DFT results

1. Nb2N (space group P-31m), dissolved Zn, rich limits set by the pure elements or spontaneous vacancies, ignoring other compounds: optB86b-vdW on r²SCAN geometries (remark: the same calculation in r2SCAN missed its lab check) activation energy for Nb-vacancy-mediated diffusion at equilibrium under Nb-rich conditions, referenced to the most stable site 5.95 eV, equilibrium Ea for Nb-vacancy-assisted diffusion from the ground-state site, N-rich 4.38 eV
2. tetragonal N3Nb4 (space group I4/mmm), Zr solute, rich limits set by the pure elements or spontaneous vacancies, ignoring other compounds: DFT-r2SCAN (remark: this method missed its lab check) activation energy for Nb-vacancy-mediated diffusion at equilibrium under Nb-rich conditions, referenced to the most stable site 5.65 eV, equilibrium Ea for Nb-vacancy-assisted diffusion from the ground-state site, N-rich 4.02 eV